SrLiN (space group I4mm) by PBEsol -> reciprocal of the direction-averaged inverse hole effective mass 0.720 m_0
LiScTe2 (space group R-3m) by r2SCAN -> reciprocal of the direction-averaged inverse hole effective mass 0.310 m_0
CaYAuTe₃ (space group Cmcm) by r2SCAN -> reciprocal of the direction-averaged inverse hole effective mass 0.319 m_0, highest Γ-point phonon frequency of the simulation cell 178.7 cm-1
BaSr₃Ag₄Sb₄ (space group C2/m) by r2SCAN (remark: doubtful: the gap is so narrow that the bands may be inverted) -> reciprocal of the direction-averaged inverse hole effective mass 0.088 m_0
SrV₂O₆ (strontium metavanadate) (space group C2/m) by r2SCAN -> reciprocal of the direction-averaged inverse hole effective mass 1.627 m_0
BeZn₃SeTeS₂ (space group Pmm2) by r2SCAN+D3(BJ) (remark: doubtful) -> reciprocal of the direction-averaged inverse hole effective mass 0.466 m_0
RaP2O6 (space group P-31m) by TASK (remark: doubtful) -> reciprocal of the direction-averaged inverse hole effective mass 2.825 m_0
Sc₂S₂Te (space group P3̄m1) by TASK -> reciprocal of the direction-averaged inverse hole effective mass 0.369 m_0
YSc₂Al₂N₅ (space group Cm) by PBEsol -> reciprocal of the direction-averaged inverse hole effective mass 0.434 m_0, highest Γ-point phonon frequency of the simulation cell 719.5 cm-1
Ga₃BP₄ (space group R3m) by LDA -> reciprocal of the direction-averaged inverse hole effective mass 0.230 m_0
Mg4Cd2Te3S3 (space group P1) by LDA -> reciprocal of the direction-averaged inverse hole effective mass 0.454 m_0
Cd₅HgS₄Se₂ (space group P3m1) by PBEsol -> reciprocal of the direction-averaged inverse hole effective mass 0.203 m_0, VRH shear modulus G 16.18 GPa, VRH Young's modulus 44.38 GPa, elastic constant C11 80.43 GPa, elastic constant C12 49.14 GPa